Computed values

With PBEsol, we obtain for Sc3InN4 [C2/m] an atomic volume of 11.5 Å^3/atom. With optB88-vdW, we obtain for SrCuAg [P-6m2] an atomic volume of 24.8 Å^3/atom. With HISS, we obtain for Na2Al2OSe3 [C2] an atomic volume of 22.0 Å^3/atom. Calculations on Sr2AlO3H [I4mm] with PET-OMat-S (machine-learned potential) yield an atomic volume of 13.2 Å^3/atom.